Lu₂Sc₂Cu₄O₄SeS₃ [I4mm, No. 107] | SevenNet-0 (machine-learned potential) (remark: doubtful: the cell and its end members may not have kept one structure) | E_mix (ref. LuScCu₂O₂Se₂ and LuScCu₂O₂S₂, both P4mm) 2.078 meV per atom
Lu₂Sc₂Cu₄O₄Se₃S [I4mm, No. 107] | GGA-PBEsol (remark: doubtful: the cell and its end members may not have kept one structure) | E_mix (ref. LuScCu₂O₂Se₂ and LuScCu₂O₂S₂, both P4mm) 3.998 meV per atom